Computed values

1. gas-phase reaction Al(N(CH3)2)2(Me-amd) → AlH(N(CH3)2)(Me-amd) + CH3NCH2, Me-amd: N,N'-dimethylacetamidinate: CCSD(T)//PBE0-D3(BJ) (remark: not checked against measurements) reaction enthalpy at 298 K 161.9 kJ/mol
2. the gas-phase reaction PbH2 → Pb + H2: PBE0-D3(BJ) (remark: not checked against measurements; spin-orbit coupling is treated only roughly) reaction enthalpy at 298 K -38.5 kJ/mol, reaction entropy at 298 K and 1 bar 68 J/(mol K)
3. gas-phase reaction SnH3(OEt) → SnH2 + EtOH: PBE0-D3(BJ) (remark: not checked against measurements) reaction enthalpy at 298 K 92.9 kJ/mol, reaction entropy at 298 K and 1 bar 150 J/(mol K)
4. gas-phase reaction YBr3 + H2O → YBr2(OH) + HBr: CCSD(T)//PBE0-D3(BJ) (remark: not checked against measurements) reaction enthalpy at 298 K 38.6 kJ/mol
5. gas-phase reaction Ir(CH2CHCHCH2)Cp → IrCp + CH2CHCHCH2: r²SCAN+rVV10//PBE0-D3(BJ) (remark: not checked against measurements) reaction enthalpy at 298 K 454.9 kJ/mol
6. vapor-phase conversion of InF₃ and SiH₂Cl₂ into InClF₂ and SiH₂ClF by exchange of ligands: r²SCAN-D4//ωB97X-D3(BJ) (remark: not checked against measurements) reaction enthalpy at 298 K -103.9 kJ/mol
7. vapor-phase conversion of BCl₃ and BH₃ into BHCl₂ and BH₂Cl by exchange of ligands: CCSD(T)//ωB97X-D3(BJ) (remark: not checked against measurements) reaction enthalpy at 298 K -26.7 kJ/mol
8. abstraction ZnCl₂(g) + CH₃(g) → ZnCl(g) + CH₃Cl(g): PBE0-D3(BJ)//ωB97X-D3(BJ) reaction enthalpy at 298 K 67.9 kJ/mol